{"formula": "monoclinic hafnia", "case": "Ir at an interstitial site (Irᵢ), net spin 0 μB at charge +3 and 1 μB at charge +2", "xc": "r2SCAN meta-GGA", "remark": "a lower electronic state was found; such energies were too low in their lab check", "vertical PL energy, conduction band electron captured by the defect at q = +3 [eV]": 1.09}